Computed values

r2SCAN+rVV10 predicts that the band of the C-C stretch of CH bonded to two C and Rh (mixed with the skeletal bend at Rh bonded to two C and 9 Rh; the lower in wavenumber of 2 such; one mode per cell) at the reacting site before the step C5H5* + H* → CpH (earlier: CpH dissociates at a bond to H) on bare rhodium (111) substrate (1.0 nm² cell) (remark: not checked against measurements) has an IR intensity per cell with the field normal to the surface of 0.9 km/mol.
HISS predicts that interstitial H near the interfaces of the Si(001)/SiO2/Hf0.5Zr0.5O2 stack (0.7 Å into the amorphous SiO2 from interface 1, the upper (001) face of Si against SiO2, bonded to 2 Si at charge +1, bonded to 1 Si at charge -1) (remark: one site in one model; a metastable level in HSE06; its rebonding leaves an atom further out short of a bond; its depth differs with its charge; the same calculation in HSE06 missed its lab check) has an energy of the +1/0 charge transition level above the valence-band maximum of silicon of 0.91 eV.
r2SCAN with half a core hole predicts that an O atom (neighbours Ga at 1.85 Å (which has 4 O), Zn at 1.97 Å (4 O), Zn at 2.10 Å (4 O), In at 2.24 Å (6 O); 3.59 Å from the defect) at an O vacancy (charge 0; the missing O was bonded to 2 In and 2 Zn; nearest metals In at 1.8 Å, In at 1.9 Å, Zn at 2.0 Å, Zn at 2.6 Å and Ga at 3.7 Å) in amorphous indium gallium zinc oxide with an atomic ratio of In:Ga:Zn = 5:1:6 (1 eV broadening, energy scale calibrated to ZnO's measured peak) (remark: such values missed their lab check; a learned potential made the glass) has an E_onset (O K-edge, σ = 0.25 Mb) of 532.31 eV, an O K-edge XAS centroid (528–548 eV) of 538.88 eV, an oxygen K-edge absorption peak energy (1st of 3 peaks) of 535.9 eV, an E_peak (O K-edge XAS, 2nd of 3 peaks) of 537.8 eV and an O K-edge XANES peak position (peak 3 of 3) of 545.1 eV.
r2SCAN with a full core hole predicts that an O atom (neighbours Ga at 1.88 Å (which has 4 O), In at 2.18 Å (5 O), In at 2.25 Å (4 O), In at 2.34 Å (5 O); 2.6 Å from the defect) at an O vacancy (charge 0; the missing O was bonded to 3 In; nearest metals In at 1.9 Å, In at 2.0 Å, In at 2.6 Å, Ga at 2.7 Å and Ga at 3.2 Å) in amorphous indium gallium zinc oxide with an atomic ratio of In:Ga:Zn = 2:1:3 (remark: such values missed their lab check; a learned potential made the glass) has a chemical shift of the O K absorption edge onset vs. the same atom with the defect absent of -0.28 eV and an O K-edge NEXAFS centroid shift referenced to the same atom without the defect of -0.11 eV.
r2SCAN on r2SCAN+rVV10 geometries gives an O atom (in C3NiO3; bonded to C; O-C 1.13 Å) of the adsorbed product of the step Ni(CO)4 → Ni(CO)3* + CO* on bare Pt(111) slab (coverage 0.94 per nm²) (remark: the program warned about the relaxation's electronic state; the product may have lower forms; a charge-transfer final state, so the main line may lie higher) a Bader charge on O in the core-hole state, including the charge of the hole of -0.70 e and a change in adsorbate Bader electron population from the ground state to the core-hole state (overestimates electron transfer) of 0.90.
DD-r2SCAN gives interstitial hydrogen next to phosphorus incorporated on the silicon sublattice in α-quartz silica in P3221, no. 154 (net spin 1 μB at charge +1 and 0 μB at charge 0, in a metastable form at charge +1) (remark: one charge is never the lowest (negative U); one vibration describes it poorly; such values missed their lab check) a Huang–Rhys factor on the q = +1 potential energy surface, starting from the q = 0 structure of 76, an effective phonon energy ħΩ in charge state +1, along the +1/0 configuration coordinate of 39 meV, a Huang–Rhys factor on the q = 0 potential energy surface, starting from the q = +1 structure of 44, an effective phonon energy ħΩ in charge state 0, along the +1/0 configuration coordinate of 87 meV, an emission FWHM at 0 K for electron capture in charge state +1 of 0.57 eV and a FWHM at 0 K of the luminescence from hole capture by a centre of charge 0 of 0.77 eV.
r²SCAN gives an O atom (bonded to 1 In and 3 Zn; 3.78 Å from the defect) at an O vacancy holding one H (charge -1; as H on metal; the missing O was bonded to 1 In and 3 Zn; nearest metals Zn at 1.7 Å, In at 1.8 Å, Zn at 2.2 Å, Zn at 2.5 Å and Zn at 3.5 Å) in amorphous indium gallium zinc oxide with an atomic ratio of In:Ga:Zn = 1:1:2 (remark: such values missed their lab check; a learned potential made the glass; it may ionize in a larger cell; metals trap two of the electrons, and in HSE06 such forms are almost never as stable as charge +1) a nuclear quadrupole coupling constant C_Q of ¹⁷O of 3.00 MHz and a quadrupolar asymmetry of 0.28.
HSE06-D3(BJ)//r2SCAN+rVV10 predicts that the etch step (*C)Si(OH)3 + H2O(g) → *CH + Si(OH)4(g) (H2O breaking the last Si-C back bond; once the site has reacted with 2 H2O) on 4H-SiC(0001), with one H on each top Si atom (0.98 nm² cell) (remark: not checked against measurements; on the hexagonally stacked one of this polytype's two terraces) has an adsorption energy of the pre-reaction complex (negative if exothermic) of -0.54 eV.